DFT results

r2SCAN meta-GGA gives the 10 non-hydroxyl O atoms (those within 4 Å of the defect) at interstitial H (charge -1; as a hydroxyl; nearest metals In at 2.5 Å, In at 2.6 Å, In at 2.8 Å, In at 2.8 Å and In at 3.0 Å) in amorphous In2O3 (a-In2O3) (remark: not checked against measurements; a learned potential made the glass; it may ionize in a larger cell; metals trap two of the electrons, and in HSE06 such forms are almost never as stable as charge +1; includes a lasting rearrangement of the glass; without the cell's charged background, about 0.2 eV higher per unit of positive charge) an average initial-state O 1s core-level binding energy shift relative to the same atoms in the defect-free structure of 0.03 eV.
r2SCAN meta-GGA predicts that the 11 O atoms (those within 4 Å of the defect) at an O vacancy holding one H (charge +1; as H on metal; the missing O was bonded to 2 Ga and 2 Zn; nearest metals Ga at 1.8 Å, Ga at 1.9 Å, Zn at 2.5 Å, Zn at 2.7 Å and Zn at 3.3 Å) in amorphous In-Ga-Zn oxide (In:Ga:Zn = 1:1:4) (remark: not checked against measurements; a learned potential made the glass; includes a lasting rearrangement of the glass; without the cell's charged background, about 0.2 eV higher per unit of positive charge) has an average initial-state O 1s core-level binding energy shift relative to the same atoms in the defect-free structure of 0.09 eV.
r2SCAN meta-GGA predicts that the 13 O atoms (those within 4 Å of the defect) at an O vacancy (charge 0; the missing O was bonded to 3 Ga; nearest metals Ga at 1.5 Å, Ga at 1.6 Å, Ga at 2.1 Å, Ga at 3.6 Å and Ga at 3.7 Å) in amorphous Ga-Zn oxide (Ga:Zn = 5:1) (remark: not checked against measurements; a learned potential made the glass) has an average initial-state O 1s core-level binding energy shift relative to the same atoms in the defect-free structure of -0.03 eV.
r2SCAN meta-GGA predicts that the 12 O atoms (those within 4 Å of the defect) at an O vacancy (charge +2; the missing O was bonded to 1 In, 2 Ga and 1 Zn; nearest metals In at 2.2 Å, Ga at 2.3 Å, Ga at 2.3 Å, Zn at 2.4 Å and Ga at 3.2 Å) in amorphous In-Ga-Zn-O (In:Ga:Zn = 1:2:1) (remark: not checked against measurements; a learned potential made the glass; includes a lasting rearrangement of the glass; without the cell's charged background, about 0.2 eV higher per unit of positive charge) has an average initial-state O 1s core-level binding energy shift relative to the same atoms in the defect-free structure of 0.19 eV.
r2SCAN meta-GGA predicts that the 12 O atoms (those within 4 Å of the defect) at an O vacancy holding one H (charge +1; as H on metal; the missing O was bonded to 1 Ga and 3 Zn; nearest metals Zn at 1.7 Å, Zn at 2.3 Å, Zn at 2.5 Å, Zn at 2.6 Å and Ga at 3.3 Å) in amorphous Ga-Zn oxide (Ga:Zn = 1:2) (remark: not checked against measurements; a learned potential made the glass; includes a lasting rearrangement of the glass; without the cell's charged background, about 0.2 eV higher per unit of positive charge) has an average initial-state O 1s core-level binding energy shift relative to the same atoms in the defect-free structure of 0.25 eV.
r2SCAN meta-GGA gives the 17 O atoms (those within 4 Å of the defect) at an O vacancy with one H 3.5 Å away (charge -1; as H on metal; the missing O was bonded to 1 In, 1 Ga and 1 Zn; the metals nearest to the vacant site are Zn at 1.7 Å, In at 1.9 Å, In at 2.4 Å, Zn at 3.3 Å and In at 3.4 Å) in amorphous In-Ga-Zn oxide (In:Ga:Zn = 2:1:2) (remark: not checked against measurements; a learned potential made the glass; it may ionize in a larger cell; metals trap two of the electrons, and in HSE06 such forms are almost never as stable as charge +1; without the cell's charged background, about 0.2 eV higher per unit of positive charge) an average initial-state O 1s core-level binding energy shift relative to the same atoms in the defect-free structure of -0.10 eV.
r2SCAN meta-GGA predicts that the 12 O atoms (those within 4 Å of the defect) at interstitial H (charge -1; as H on metal; nearest metals In at 1.9 Å, In at 2.0 Å, In at 2.6 Å, In at 3.2 Å and In at 3.5 Å) in amorphous In-Zn mixed oxide with a molar In-to-Zn ratio of 1:1 (remark: not checked against measurements; a learned potential made the glass; usually not the lowest form at this charge; without the cell's charged background, about 0.2 eV higher per unit of positive charge) has an average initial-state O 1s core-level binding energy shift relative to the same atoms in the defect-free structure of -0.18 eV.
r2SCAN meta-GGA gives the 11 O atoms (those within 4 Å of the defect) at an O vacancy (charge +2; the missing O was bonded to 1 Ga and 3 Zn; nearest metals Zn at 2.2 Å, Zn at 2.3 Å, Zn at 2.3 Å, Ga at 2.7 Å and Zn at 3.2 Å) in amorphous In-Ga-Zn-O (In:Ga:Zn = 1:1:2) (remark: not checked against measurements; a learned potential made the glass; without the cell's charged background, about 0.2 eV higher per unit of positive charge) an average initial-state O 1s core-level binding energy shift relative to the same atoms in the defect-free structure of 0.39 eV.
r2SCAN meta-GGA gives the 19 O atoms (those within 4 Å of the defect) at an O vacancy with one H 4.3 Å away (charge -1; as H on metal; the missing O was bonded to 2 In and 1 Ga; the metals nearest to the vacant site are In at 1.8 Å, In at 2.0 Å, In at 2.2 Å, In at 2.3 Å and In at 3.8 Å) in amorphous In-Ga mixed oxide with a molar In-to-Ga ratio of 2:1 (remark: not checked against measurements; a learned potential made the glass; it may ionize in a larger cell; metals trap two of the electrons, and in HSE06 such forms are almost never as stable as charge +1; without the cell's charged background, about 0.2 eV higher per unit of positive charge) an average initial-state O 1s core-level binding energy shift relative to the same atoms in the defect-free structure of -0.10 eV.
r2SCAN meta-GGA gives the 14 non-hydroxyl O atoms (those within 4 Å of the defect) at interstitial H (charge +1; as a hydroxyl; nearest metals Ga at 2.4 Å, Ga at 2.5 Å, Zn at 2.6 Å, Zn at 2.7 Å and Ga at 2.9 Å) in amorphous In-Ga-Zn oxide (In:Ga:Zn = 1:3:6) (remark: not checked against measurements; a learned potential made the glass; without the cell's charged background, about 0.2 eV higher per unit of positive charge) an average initial-state O 1s core-level binding energy shift relative to the same atoms in the defect-free structure of 0.21 eV.
r2SCAN meta-GGA gives the 11 O atoms (those within 4 Å of the defect) at an O vacancy (charge +2; the missing O was bonded to 1 In, 2 Ga and 1 Zn; nearest metals In at 2.0 Å, Ga at 2.0 Å, Zn at 2.2 Å, Ga at 2.4 Å and Ga at 3.4 Å) in amorphous In-Ga-Zn-O (In:Ga:Zn = 2:3:1) (remark: not checked against measurements; a learned potential made the glass; includes a lasting rearrangement of the glass; without the cell's charged background, about 0.2 eV higher per unit of positive charge) an average initial-state O 1s core-level binding energy shift relative to the same atoms in the defect-free structure of 0.05 eV.
r2SCAN meta-GGA predicts that the 11 non-hydroxyl O atoms (those within 4 Å of the defect) at interstitial H (charge +1; as a hydroxyl; nearest metals Zn at 2.3 Å, Ga at 2.4 Å, Ga at 2.9 Å, Zn at 3.0 Å and Ga at 3.1 Å) in amorphous Ga-Zn oxide (Ga:Zn = 2:1) (remark: not checked against measurements; a learned potential made the glass; includes a lasting rearrangement of the glass; without the cell's charged background, about 0.2 eV higher per unit of positive charge) has an average initial-state O 1s core-level binding energy shift relative to the same atoms in the defect-free structure of 0.07 eV.
r2SCAN meta-GGA predicts that the 13 O atoms (those within 4 Å of the defect) at an O vacancy (charge +2; the missing O was bonded to 1 In and 2 Ga; nearest metals Ga at 2.4 Å, Ga at 2.6 Å, In at 2.6 Å, In at 3.0 Å and Ga at 3.1 Å) in amorphous In-Ga mixed oxide with a molar In-to-Ga ratio of 1:5 (remark: not checked against measurements; a learned potential made the glass; includes a lasting rearrangement of the glass; without the cell's charged background, about 0.2 eV higher per unit of positive charge) has an average initial-state O 1s core-level binding energy shift relative to the same atoms in the defect-free structure of 0.08 eV.
r2SCAN meta-GGA predicts that the 12 O atoms (those within 4 Å of the defect) at an O vacancy holding one H (charge -1; as H on metal; the missing O was bonded to 2 In, 1 Ga and 1 Zn; nearest metals Ga at 2.1 Å, In at 2.2 Å, Zn at 2.2 Å, In at 2.4 Å and Zn at 3.2 Å) in amorphous In-Ga-Zn oxide (In:Ga:Zn = 1:3:2) (remark: not checked against measurements; a learned potential made the glass; it may ionize in a larger cell; metals trap two of the electrons, and in HSE06 such forms are almost never as stable as charge +1; without the cell's charged background, about 0.2 eV higher per unit of positive charge) has an average initial-state O 1s core-level binding energy shift relative to the same atoms in the defect-free structure of -0.15 eV.
r2SCAN meta-GGA gives the 17 O atoms (those within 4 Å of the defect) at an O vacancy holding one H (charge -1; as H on metal; the missing O was bonded to 4 In; nearest metals In at 1.7 Å, In at 1.9 Å, In at 2.6 Å, In at 2.6 Å and In at 4.0 Å) in amorphous In-Ga-Zn-O (In:Ga:Zn = 10:1:1) (remark: not checked against measurements; a learned potential made the glass; it may ionize in a larger cell; metals trap two of the electrons, and in HSE06 such forms are almost never as stable as charge +1; without the cell's charged background, about 0.2 eV higher per unit of positive charge) an average initial-state O 1s core-level binding energy shift relative to the same atoms in the defect-free structure of -0.13 eV.
r2SCAN meta-GGA gives the 14 O atoms (those within 4 Å of the defect) at an O vacancy holding two H (charge 0; as two H on metals; the missing O was bonded to 1 Ga and 2 Zn; nearest metals Ga at 1.8 Å, Zn at 2.0 Å, Zn at 2.1 Å, Zn at 2.8 Å and Zn at 3.7 Å) in amorphous Ga-Zn oxide (Ga:Zn = 1:1) (remark: not checked against measurements; a learned potential made the glass) an average initial-state O 1s core-level binding energy shift relative to the same atoms in the defect-free structure of 0.15 eV.
r2SCAN meta-GGA predicts that the 12 non-hydroxyl O atoms (those within 4 Å of the defect) at interstitial H (charge +1; as a hydroxyl; nearest metals Zn at 2.4 Å, In at 2.7 Å, In at 2.7 Å, Zn at 2.9 Å and Zn at 3.0 Å) in amorphous In-Ga-Zn oxide (In:Ga:Zn = 2:1:3) (remark: not checked against measurements; a learned potential made the glass; without the cell's charged background, about 0.2 eV higher per unit of positive charge) has an average initial-state O 1s core-level binding energy shift relative to the same atoms in the defect-free structure of 0.22 eV.
r2SCAN meta-GGA gives the 19 O atoms (those within 4 Å of the defect) at an O vacancy with one H 3.3 Å away (charge -1; as H on metal; the missing O was bonded to 3 In and 1 Zn; the metals nearest to the vacant site are In at 1.8 Å, In at 1.9 Å, In at 2.0 Å, In at 3.4 Å and In at 3.5 Å) in amorphous In-Zn oxide (In:Zn = 2:1) (remark: not checked against measurements; a learned potential made the glass; metals trap two of the electrons, and in HSE06 such forms are almost never as stable as charge +1; without the cell's charged background, about 0.2 eV higher per unit of positive charge) an average initial-state O 1s core-level binding energy shift relative to the same atoms in the defect-free structure of 0.03 eV.
r2SCAN meta-GGA gives the 19 O atoms (those within 4 Å of the defect) at an O vacancy with one H 4.3 Å away (charge +1; as H on metal; the missing O was bonded to 3 Ga and 1 Zn; the metals nearest to the vacant site are Ga at 2.1 Å, Zn at 2.2 Å, Ga at 2.4 Å, Ga at 2.5 Å and Ga at 3.1 Å) in low-density amorphous InGaZnO4 (5.53 g/cm³) (remark: not checked against measurements; a learned potential made the glass; the structure isn't a minimum in HSE06; without the cell's charged background, about 0.2 eV higher per unit of positive charge) an average initial-state O 1s core-level binding energy shift relative to the same atoms in the defect-free structure of 0.27 eV.
r2SCAN meta-GGA predicts that the 12 O atoms (those within 4 Å of the defect) at an O vacancy (charge +2; the missing O was bonded to 3 In and 1 Ga; nearest metals In at 2.4 Å, In at 2.5 Å, In at 2.5 Å, Ga at 2.5 Å and Ga at 3.2 Å) in amorphous In-Ga-Zn oxide (In:Ga:Zn = 1:4:1) (remark: not checked against measurements; a learned potential made the glass; includes a lasting rearrangement of the glass; without the cell's charged background, about 0.2 eV higher per unit of positive charge) has an average initial-state O 1s core-level binding energy shift relative to the same atoms in the defect-free structure of -0.12 eV.
r2SCAN meta-GGA gives the 14 O atoms (those within 4 Å of the defect) at an O vacancy (charge +2; the missing O was bonded to 1 In, 2 Ga and 1 Zn; nearest metals Zn at 2.4 Å, Ga at 2.5 Å, In at 2.8 Å, Ga at 2.9 Å and Ga at 3.5 Å) in amorphous In-Ga-Zn-O (In:Ga:Zn = 3:2:1) (remark: not checked against measurements; a learned potential made the glass; without the cell's charged background, about 0.2 eV higher per unit of positive charge) an average initial-state O 1s core-level binding energy shift relative to the same atoms in the defect-free structure of 0.16 eV.
r2SCAN meta-GGA predicts that the 12 O atoms (those within 4 Å of the defect) at an O vacancy holding one H (charge +1; as H on metal; the missing O was bonded to 2 In and 2 Zn; nearest metals Zn at 1.9 Å, In at 2.1 Å, In at 2.2 Å, Zn at 2.7 Å and Zn at 3.4 Å) in amorphous In-Zn mixed oxide with a molar In-to-Zn ratio of 1:2 (remark: not checked against measurements; a learned potential made the glass; includes a lasting rearrangement of the glass; without the cell's charged background, about 0.2 eV higher per unit of positive charge) has an average initial-state O 1s core-level binding energy shift relative to the same atoms in the defect-free structure of -0.07 eV.
r2SCAN meta-GGA predicts that the 11 O atoms (those within 4 Å of the defect) at an O vacancy (charge +2; the missing O was bonded to 1 In and 2 Ga; nearest metals In at 2.4 Å, Ga at 2.9 Å, In at 3.3 Å, Ga at 3.4 Å and Ga at 3.5 Å) in amorphous In-Ga mixed oxide with a molar In-to-Ga ratio of 1:1 (remark: not checked against measurements; a learned potential made the glass; includes a lasting rearrangement of the glass; without the cell's charged background, about 0.2 eV higher per unit of positive charge) has an average initial-state O 1s core-level binding energy shift relative to the same atoms in the defect-free structure of 0.02 eV.
r2SCAN meta-GGA gives the 15 O atoms (those within 4 Å of the defect) at an O vacancy holding one H (charge -1; as H on metal; the missing O was bonded to 1 In and 2 Zn; nearest metals Zn at 1.8 Å, In at 1.9 Å, Zn at 1.9 Å, In at 3.1 Å and Ga at 3.5 Å) in amorphous In-Ga-Zn-O (In:Ga:Zn = 3:1:2) (remark: not checked against measurements; a learned potential made the glass; it may ionize in a larger cell; metals trap two of the electrons, and in HSE06 such forms are almost never as stable as charge +1; without the cell's charged background, about 0.2 eV higher per unit of positive charge) an average initial-state O 1s core-level binding energy shift relative to the same atoms in the defect-free structure of -0.10 eV.